First-principles data

| formula | case | method | remark | overall reaction energy, normalized per atom removed [eV] |
|---|---|---|---|---|
| amorphous-state AlF3 | reaction Al* + 3 F* + HBr(g) → Al vacancy + AlF2Br(g) + HF(g) at a top Al atom (originally bonded to 5 F), 1.39 nm² cell | HSE06-D3(BJ)//r2SCAN+rVV10 | r2SCAN+rVV10 missed its lab check on which materials etch; one site of one small amorphous model | 4.07 |
| a-Al2O3 with 7.2 F/nm² | reaction Al* + 3 F* + 2 pyridine(g) → Al vacancy + AlF3(py)2(g) (py = pyridine) at a top Al atom (originally bonded to 2 O and 2 F), 1.11 nm² cell | r2SCAN+rVV10 | not checked against measurements; one patch of a glass that a learned potential made; the surface is metastable, as it has a lower form | 0.42 |
| ZrF4 (β polymorph), (100) surface | reaction Zr* + 4 F* + 4 HI(g) → Zr vacancy + ZrI4(g) + 4 HF(g) at a top Zr atom (originally bonded to 6 F), 1.54 nm² cell | ωB97M-V//r2SCAN+rVV10 | r2SCAN+rVV10 missed its lab check on which materials etch | 4.87 |
| amorphous ZrF4 | reaction Zr* + 4 F* + 4 HCl(g) → Zr vacancy + ZrCl4(g) + 4 HF(g) at a top Zr atom (originally bonded to 6 F), 1.39 nm² cell | HSE06-D3(BJ)//r2SCAN+rVV10 | r2SCAN+rVV10 missed its lab check on which materials etch; one site of one small amorphous model | 3.29 |
| a-HfO2 with 6.7 F/nm² | reaction Hf* + 4 F* + 3 H(Me2amd)(g) → Hf vacancy + HfF(Me2amd)3(g) + 3 HF(g) (Me2amd = N,N'-dimethylacetamidinate) at a top Hf atom (originally bonded to 5 F and 1 O), 1.19 nm² cell | RPBE//r2SCAN+rVV10 | r2SCAN+rVV10 missed its lab check on which materials etch; one patch of a glass that a learned potential made; the surface is metastable, as it has a lower form | 3.90 |